Computed values

Task: estimate the SCAN result for In4P3Sb in Amm2 (+2.4% uniaxial strain along [010]).
Answer: atomic volume 28.0 Å^3/atom

Q: What does PBE0 give for MoSSe in P-6m2 (+2% biaxial strain in the (0001) plane)?
A: The calculated smallest direct gap is 1.701 eV.

Task: estimate the MACE-MPA-0 (machine-learned potential) result for lutetium tantalate in P-4m2 (remark: without LO-TO splitting).
Answer: highest Γ-point phonon frequency 656 cm-1

Q: What does DFT (r2SCAN) give for In<sub>2</sub>Al<sub>2</sub>N<sub>3</sub>Sb in P3m1?
A: The density of states N(E) averaged over approximately E<sub>F</sub> ± 0.2 eV is 0.121 states/eV per atom.

Q: What does PBE+U give for Ni<sub>3</sub>PbTeO<sub>8</sub> in Fdd2?
A: The net magnetic moment μ is 0.00 μB/atom.

Q: What does DFT (LDA) give for Al4TeSe2S in P3m1?
A: The atomic volume is 24.6 Å^3/atom.

Task: estimate the DFT (PBE) result for W<sub>3</sub>Mo<sub>2</sub>Fe<sub>5</sub>P<sub>6</sub> in Cm.
Answer: largest single-site spin moment (m<sub>max</sub>) 1.750 μB

Task: estimate the PET-OMat-S (machine-learned potential) result for CdZnO<sub>2</sub> in P3m1 (+1.5% uniaxial strain along [0001]).
Answer: strain energy 1.107 meV per atom and applied uniaxial stress (σ > 0 for tension) 1.680 GPa